First-principles data

crystal  symmetry  functional  remark  enthalpy of mixing ΔH$_{mix}$ from the P2/m end members Cd$_2$Sn$_4$S$_3$Se$_3$ and Ge$_2$Sn$_4$S$_3$Se$_3$ [meV per atom]
CdGeS$_3$Se$_3$Sn$_4$  P2/m, monoclinic  DFT (PBE)  doubtful: it includes the strain energy of another functional's geometry  3.241